reaction of Rh(acac)2* with H* to form Rh(acac)* and Hacac* on the Rh(111) surface, Hacac: acetylacetone (enol), acac: acetylacetonate
functional: optB88-vdW//rev-vdW-DF2
remark: the same calculation in rev-vdW-DF2 missed its lab check; only an estimate, as no saddle converged
activation barrier from the separately adsorbed reactants: 1.56 eV

*H2O + *O → 2 *OH over RhAl(110) (Al/Rh-terminated)
functional: r2SCAN+rVV10//rev-vdW-DF2
remark: the same calculation in rev-vdW-DF2 missed its lab check
activation barrier from the separately adsorbed reactants: 0.34 eV

the reaction Ir(C2H4)2(Cp)* + O* → Ir(C2H4)2* + cyclo[CH(O)CHCHCHCH]* on Ir(211)
functional: optB88-vdW//rev-vdW-DF2
remark: the same calculation in rev-vdW-DF2 missed its lab check; only an estimate, as no saddle converged
activation barrier from the separately adsorbed reactants: 1.07 eV

CH2NC* + O* → CHNC* + OH* on Ru(0001)
functional: RPBE//rev-vdW-DF2
activation barrier from the separately adsorbed reactants: 1.80 eV